Within r2SCAN meta-GGA, C on O's site next to Ta on Hf's site in HfZrO4 [Pc] (polar orthorhombic phase, Hf and Zr in alternate (001) planes, charge -1, on the O site with 2 Hf at 2.12 to 2.24 Å and 2 Zr at 2.15 to 2.26 Å, atom: C with 1 Ta at 1.94 Å, 2 Zr at 2.15 to 2.22 Å and 1 Hf at 2.22 Å, part of the defect) is found to have a ground-state partial charge on carbon from Bader analysis of -1.66 e. A pair made of substitutional S on the C site and substitutional Ti on the Si site in 4H-SiC (4H polytype, charge +2, on the C site with 4 Si at 1.89 Å and the Si site with 4 C at 1.88 to 1.89 Å, atom: C with 3 Si at 1.85 to 1.89 Å and 1 Ti at 1.97 Å, 2.0 Å from the defect) was studied in r2SCAN meta-GGA, where its ground-state partial charge on carbon from Bader analysis equals -2.46 e and its Δq_Bader(C) relative to the pristine bulk equals 0.27 e.